formula & symmetry & method & result \\
\hline
HfZr3Pd4 & Pm & DFT-r2SCAN & plasma frequency 2.82 eV; rms Fermi velocity 2.76 ×10⁵ m/s; resistivity times mean free path 18.6 ×10⁻¹⁶ Ω m²; lowest plasma frequency 2.62 eV; highest plasma frequency 3.13 eV; resistivity times mean free path along best axis 15.4 ×10⁻¹⁶ Ω m² \\
La3Rh2Ir7 & R-3m & DFT-r2SCAN & field gradient Vzz (Rh) -5.29 ×10²¹ V/m²; field gradient's asymmetry (Rh) 0.00 \\
YCu3S3 & R-3 & DFT-r2SCAN & mean Bader charge (Y) 1.93 e; mean Bader charge (Cu) 0.48 e; mean Bader charge (S) -1.13 e \\
UI2Br2 & C2/c & r2SCAN+rVV10 & field gradient Vzz (I) 9.61 ×10²¹ V/m²; field gradient's asymmetry (I) 0.20; quadrupole coupling size (I) 160 MHz; highest NQR line (I) 47.6 MHz; field gradient Vzz (Br) -10.4 ×10²¹ V/m²; field gradient's asymmetry (Br) 0.36 \\